CsCl-type titanium aluminide | r²SCAN | magnetization M 0.00 Bohr magnetons per atom
orthorhombic V₂RuPt (Cmmm, No. 65) | r²SCAN | maximum local magnetic moment 0.88 μ_B | saturation magnetization 0.00 T | absolute spin polarisation at the Fermi level 0.00 %